Calculated properties

r2SCAN meta-GGA predicts that a neutral missing zinc atom (VZn) in Y₄Au₃Zn in P4/mmm, tetragonal (supercell of 32 atoms) has a density of electronic states g(E) within roughly 0.4 eV on either side of the Fermi level of 0.624 states/eV per atom.
HSE06 hybrid DFT gives cadmium at the aluminum position (CdAl) in D03 Cu₃Al (25% Cd substitution) (remark: doubtful: the k-mesh, or the interpolation on it, may be too coarse) a density of electronic states g(E) within roughly 0.4 eV on either side of the Fermi level of 0.247 states/eV per atom.
rVV10 gives neutral germanium on the selenium site (GeSe) (site 5 of 5) in Sn₃Ge₂Se₁₀ in P-3m1, trigonal (supercell of 45 atoms) a density of electronic states g(E) within roughly 0.4 eV on either side of the Fermi level of 0.320 states/eV per atom.
BEEF-vdW gives a neutral interstitial hydrogen atom (Hᵢ) in NbW₆Mo₅ in Immm, orthorhombic (supercell of 24 atoms) a density of electronic states g(E) within roughly 0.4 eV on either side of the Fermi level of 0.496 states/eV per atom.